DFT results

Within N12, Ag1 Al2 Na1 S4 (space group I-4) ((001) biaxial strain, ε = +1%) is found to have an elastic strain energy of 0.541 meV/atom and a mean biaxial stress (tension positive) of 0.459 GPa. Within DFT (LDA), chalcopyrite zinc germanium dinitride ((001) biaxial strain, ε = +1%) is found to have an elastic strain energy of 1.643 meV/atom and a mean biaxial stress (tension positive) of 2.329 GPa. Within MACE-MPA-0 (machine-learned potential), GeSi7 (space group P-43m) (+2.4% uniaxial strain along [111], other dimensions held) is found to have an elastic strain energy of 5.993 meV/atom and a σ_uniaxial (tensile > 0) of 3.764 GPa. Within DFT-r2SCAN, Ag4 S5 Se3 Si2 Zn2 (space group P1) (under uniaxial strain of +1.5% in the [100] direction) is found to have an elastic strain energy of 1.272 meV/atom and a σ_uniaxial (tensile > 0) of 1.239 GPa. Within PBEsol+D3, Bi1 Br6 Li2 Na1 (space group R-3) (+2.25% equibiaxial strain in (0001), other strain components zero) is found to have an elastic strain energy of 4.500 meV/atom and a mean biaxial stress (tension positive) of 1.102 GPa. CsRbSn2O3 (space group R-3m) (-2.4% biaxial strain in the (10-10) plane, other dimensions held) was studied in r²SCAN+D3(BJ), where its elastic strain energy equals 6.320 meV/atom and its mean biaxial stress (tension positive) equals -1.833 GPa. sphalerite-type cadmium(II) selenide (under uniaxial strain of -3% in the [110] direction) was studied in optB86b-vdW, where its elastic strain energy equals 3.317 meV/atom and its σ_uniaxial (tensile > 0) equals -1.220 GPa. Hf1 S3 Se5 Sn3 (space group P3m1) (+1.5% [11-20] uniaxial strain, lateral dimensions fixed) was studied in SevenNet-0+D3(BJ) (machine-learned potential), where its elastic strain energy equals 1.564 meV/atom and its σ_uniaxial (tensile > 0) equals 1.371 GPa. Within DFT-PBEsol, Ca1 Cl4 K2 (space group C2/m) ((010) biaxial strain, ε = +1%) is found to have an elastic strain energy of 0.652 meV/atom and a mean biaxial stress (tension positive) of 0.363 GPa. TaMnIrAl (space group F-43m) (-0.75% uniaxial strain along [111]) was studied in LAK, where its elastic strain energy equals 0.994 meV/atom and its σ_uniaxial (tensile > 0) equals -2.883 GPa. Within PET-MAD-S 1.6 (machine-learned potential), Ge3 Pb1 Si1 (space group Imm2) (+3% [010] uniaxial strain, lateral dimensions fixed) is found to have an elastic strain energy of 7.116 meV/atom and a σ_uniaxial (tensile > 0) of 2.904 GPa. Al1 B1 Ga4 N6 (space group R3) (under uniaxial strain of +2% in the [0001] direction) was studied in MACE-MPA-0 (machine-learned potential), where its elastic strain energy equals 3.680 meV/atom and its σ_uniaxial (tensile > 0) equals 5.822 GPa.